DFT results

At the transition-state theory on r2SCAN+rVV10 level, MoCl5 adsorbed on a full inhibitor layer of butanal (bound by butanal → C4H7O* + ½ H2; 5.6 per nm²) on bare TiN(100) (1.78 nm² cell, gas at 10 Pa) (remark: not checked against measurements; each molecule is taken to wait as the bound ion; the adsorbed precursor is ionized, so this holds only at about one per cell; with estimated vibrations) shows a base-10 logarithm of the equilibrium fractional coverage of the intact adsorbate at 400 °C, without reactions of -2.6.
According to HSE06 on r2SCAN geometries, an O atom (neighbours Ga at 1.82 Å (which has 4 O), Ga at 1.89 Å (4 O), Zn at 2.01 Å (5 O); 3.13 Å from the defect) at an O vacancy holding one H (charge +1; as H on metal; the missing O was bonded to 3 Ga; nearest metals Ga at 1.8 Å, Ga at 2.3 Å, Ga at 2.8 Å, Ga at 3.0 Å and Ga at 3.1 Å) in a-In–Ga–Zn–O with cation ratio In:Ga:Zn = 1:4:1 (remark: such values missed their lab check; a learned potential made the glass; the sign means little, as η is near 1) has a ¹⁷O quadrupolar coupling constant C_Q of -5.05 MHz and an asymmetry parameter of the nuclear quadrupole interaction of 0.94.
According to ωB97M-V/SMD//B3LYP-D4, the second intermediate in the aqueous cleavage of the Si-O bond of SiH-O at a corner of the cage Si4O6, whose other corners bear H (a cluster model of hydrogen silsesquioxane) by water (3 further explicit waters, in pure water, associative path; at this point: adduct) has a Si-O WBO (bond to leaving group) of 0.43, an IAO atomic charge at the Si centre of 1.58 e and a charge of the departing O atom in the intrinsic atomic orbital basis of -1.02 e.
At the transition-state theory on ωB97M-V//r2SCAN+rVV10 level, (cyclopentadienyl)tris(dimethylamido)hafnium adsorbed on a full inhibitor layer of 1,2,4-triazole (bound by triazole + OH* → C2H2N3* + H2O; 3.4 per nm²) on OH-terminated amorphous SiO<sub>2</sub> (4.1 OH nm⁻²) (surface cell area 1.45 nm², p = 10 Pa) (remark: not checked against measurements; one patch of a glass that a learned potential made; the slab has a lower form; with estimated vibrations) shows a base-10 logarithm of the equilibrium fractional coverage of the intact adsorbate at 250 °C, without reactions of -6.2.
According to transition-state theory on RPBE with r2SCAN+rVV10's prefactor, a single Al adatom at a densely packed step edge of Mo(110) (remark: the same calculation in r2SCAN+rVV10 missed its lab check on barriers; the prefactor is assumed, and may be tenfold off) has a per-path rate constant for interlayer exchange down the step at 25 °C of 6.3e-05 s⁻¹, a per-path rate constant for interlayer exchange down the step at 100 °C of 0.15 s⁻¹, a per-path rate constant for interlayer exchange down the step at 250 °C of 1100 s⁻¹ and a per-path rate constant for interlayer exchange down the step at 400 °C of 150000 s⁻¹.
According to DFT (PBEsol), a P-for-Al substitution (P<sub>Al</sub>) in CuAl<sub>2</sub> (I4/mcm) (remark: not checked against measurements) has a ΔE<sub>f</sub> relative to the most stable P site (Cu-rich limit set by E<sub>f</sub> = 0 for a native defect) of 0.00 eV, a ΔE<sub>f</sub> relative to the most stable P site (Al-rich limit set by E<sub>f</sub> = 0 for a native defect) of 0.38 eV and a formation energy relative to the most stable P site, at the midpoint of the chemical potential range of 0.00 eV.
At the B2GP-PLYP-D3(BJ)//ωB97X-D3(BJ) level, gas-phase SiF<sub>3</sub>O fragmenting into SiF<sub>3</sub> and atomic oxygen (remark: not checked against measurements) shows an energy required to break the bond at T = 0 K of 4.85 eV.
At the r2SCAN+rVV10 level, rutile-type TiO<sub>2</sub> with 2 substitutional Ba on the Ti sublattice and 2 vacancies on the O sublattice per 8-formula-unit cell (stress-free C2 structure, lowest-energy arrangement identified) (remark: not checked against measurements; the rutile cell is probably only metastable; the rutile cell is partly reconstructed; functionals give different space groups; the structure is a saddle, not a minimum) shows an average length of the bonds to titanium of 1.876 Å, a shortest Ti bond length of 1.776 Å, an ECoN(Ti) of 4.4, a maximum Ti displacement from the ideal position of 1.04 Å, an average length of the bonds to barium of 2.680 Å and a shortest Ba bond length of 2.579 Å.